Calculated properties

A neutral Se vacancy in a sheet of ZrSSe (36-atom cell, from the pure elements) was studied in PBEsol, where its E_f equals 2.40 eV.
Within PBEsol+D3, a neutral vacancy on the oxygen sublattice (V_O) (next to 3 Si) in ordered Sn0.25Si0.75O2 (Cmmm) (24-atom cell, μi = μi(pure element)) (remark: doubtful: it includes the strain energy of another functional's geometry) is found to have an E_f of 6.30 eV.